HISS predicts that a regular In atom (as a self-trapping site) near the interface of amorphous HfO2 on amorphous In3GaZn2O8 (3.1 Å into the amorphous In3GaZn2O8 from interface 1, at a site bonded to 5 O, Fermi level at the VBM of amorphous In3GaZn2O8) (remark: one site in one model; not checked against measurements) has a formation energy from the neutral site as built, charge 0 of 0.00 eV.